Compound & Symmetry & System & Theory & Remark & Result \\
\hline
Tl$_4$CdHgSi$_2$Te$_8$ & P-42m & - & SCAN & - & ΔE$_f$ -0.25 eV atom⁻¹ \\
hexagonal lanthanum oxide & - & [0001]–[1-100] shear strain: +2.4% & TASK & doubtful & directional harmonic mean hole mass ⟨1/m$_h$*⟩⁻¹ 2.076 m₀ \\